{"formula": "Co2TaGa", "sg": "Fm-3m", "case": "partner: Zn(0001), face: (1 1 0)", "xc": "r2SCAN+rVV10", "work of adhesion to Zn(0001) (r2SCAN+rVV10) [J m-2]": 3.26}